We ran HSEsol on Sr8Sb3As in No. 38 and found that its energy of mixing from Sr2Sb and Sr2As in the I4/mmm structure is 7.816 meV/atom.